Computed values

Crystal; Space group; Theory; Remark; Energy of mixing from Fe3Ge and Mo3Ge in the Pm-3n structure [meV/atom]
Fe3Mo3Ge2; R32; DFT-LDA; doubtful: it includes the strain energy of another functional's geometry; 138.2